## CoPtSi in F-43m, no. 216, in the IrPtSi lattice
revTPSS results
net moment: 0.00 μB per atom

## NaPVO4 in I-4, on the lattice of NaBVO4
OFR2 results
net moment: 0.43 μB per atom

## TlMnF6 in R-3
r2SCAN meta-GGA results
net moment: 0.50 μB per atom

## SrRuTeO6 in P312, -1.6% uniaxial strain along [0001]
HSEsol results
net moment: 0.22 μB per atom

## Fr2MoOI5 in I4mm, -4.5% uniaxial strain along [110]
r²SCANh results
remark: not the ground state
net moment: 0.11 μB per atom

## Ni7Cu in Fm-3m, no. 225, in the Ni7Ag lattice
SCAN results
net moment: 0.63 μB per atom

## AgCuF6 in R-3, -1.2% biaxial strain in the (11-20) plane
HISS results
net moment: 0.00 μB per atom

## EuCa2Zn2 in Cmmm, no. 65
PBEsol+U results
net moment: 1.51 μB per atom

## MoCdInF6 in P312
WC results
net moment: 0.33 μB per atom

## VSeBr in P21/m, no. 11
revTPSS results
net moment: 0.67 μB per atom

## ScMnCuPt in F-43m
r2SCAN meta-GGA results
net moment: 1.08 μB per atom

## B2 CoFe in Pm-3m
DFT-LDA results
net moment: 2.31 μB per atom
expt.: saturation moment per atom 2.42 μB (ordered alloy)

## Cs2MoOF5 in I4mm, no. 107, (001)-plane biaxial strain: -3.6%
DFT-LDA results
net moment: 0.11 μB per atom

## LiReCl6 in C2/m, no. 12
HSE06 hybrid DFT results
net moment: 0.25 μB per atom

## MnFeGa2 in Fm-3m, no. 225
WC results
net moment: 0.78 μB per atom

## Ba3CaFe2O9 in P-3m1
DFT (PBEsol) results
net moment: 0.00 μB per atom